First-principles data

| Compound | Symmetry | System | Theory | Defect formation enthalpy ΔH_f [eV] |
|---|---|---|---|---|
| La2Ir4CoAs3 | #115 | Ar(i)×, 30-atom cell, from the pure elements | PET-OMat-S (machine-learned potential) | 6.32 |